First-principles data

Within DFT-HSE06, HfZrCu2Ga2 in P-6m2 (P-6m2 order with 75% unlike pairs) (remark: doubtful: it includes the strain energy of another functional's geometry) is found to have an energy relative to the P-6m2 order with 50% unlike pairs of -13.51 meV/atom.